Simulation summary

Formula	Case	Theory	Remark	Result
a free-standing (001) film of 8 cation layers cut from polar orthorhombic (Pca21) HfO2	polar axis c, in-plane lattice relaxed, with areas as cut, bare, faces named by its polarization as cut	r2SCAN+rVV10	not checked against measurements; the film left that phase as it relaxed, and what it became depends on the search	avg. O bond length (O CN = 2, positive polar face) 2.00 Å; ⟨q<sub>Bader</sub>⟩ of O_2c at the positive polar surface -1.26 e; avg. O bond length (O CN = 3, positive polar face) 2.05 Å; ⟨q<sub>Bader</sub>⟩ of O_3c at the positive polar surface -1.29 e; avg. O bond length (O CN = 4, positive polar face) 2.22 Å; ⟨q<sub>Bader</sub>⟩ of O_4c at the positive polar surface -1.37 e
Pca2_1 ZrO<sub>2</sub> (001) slab in vacuum (6 cation layers)	c is the polar axis, positive surface N-doped and negative surface F-doped, each on 1 of its O sites per 27 Å² cell	r2SCAN+rVV10	not checked against measurements	avg. O bond length (O CN = 2, positive polar face) 1.98 Å; ⟨q<sub>Bader</sub>⟩ of O_2c at the positive polar surface -1.22 e; avg. O bond length (O CN = 4, positive polar face) 2.21 Å; ⟨q<sub>Bader</sub>⟩ of O_4c at the positive polar surface -1.38 e
freestanding anatase (I41/amd) TiO<sub>2</sub> (112) slab with 6 cation layers	each face with 1 extra O in peroxide form per 29 Å² surface cell	r2SCAN+rVV10	not checked against measurements	average surface M–O_2c bond length 1.84 Å; Bader partial charge averaged over surface oxygen atoms bridging 2 cations -1.04 e; average surface M–O_3c bond length 1.95 Å; Bader partial charge averaged over surface oxygen atoms bridging 3 cations -1.16 e; mean bond length of peroxide O bound to 2 cations (at the surface) 2.02 Å; mean Bader charge of peroxide O bound to 2 cations (at the surface) -0.57 e
freestanding (110)-oriented tetragonal Hf<sub>0.5</sub>Zr<sub>0.5</sub>O<sub>2</sub> (P42/nmc) thin film with a thickness of 6 cation layers	indexing cell 3.6 × 3.6 × 5.2 Å, alternate-plane Hf/Zr order, adsorbate per face: 1 O as peroxide per 26 Å²	r2SCAN+rVV10	not checked against measurements; it may have no barrier to the lower form; only metastable	⟨M–O⟩ bond length of 2-coordinated O at the higher-vacuum-level termination 2.03 Å; avg. O Bader charge (bound to 2 cations, higher-E<sub>vac</sub> face) -1.24 e; ⟨M–O⟩ bond length of 4-coordinated O at the higher-vacuum-level termination 2.24 Å; avg. O Bader charge (bound to 4 cations, higher-E<sub>vac</sub> face) -1.34 e; mean bond length of peroxide O bound to 2 cations (at the face with the higher vacuum level) 2.22 Å; mean Bader charge of peroxide O bound to 2 cations (at the face with the higher vacuum level) -0.69 e
unsupported (110) slab of rutile SnO<sub>2</sub> (space group P42/mnm) containing 3 cation layers	without adsorbed species	r2SCAN+rVV10	not checked against measurements	average surface M–O_2c bond length 1.98 Å; Bader partial charge averaged over surface oxygen atoms bridging 2 cations -1.21 e; average surface M–O_3c bond length 2.06 Å; Bader partial charge averaged over surface oxygen atoms bridging 3 cations -1.26 e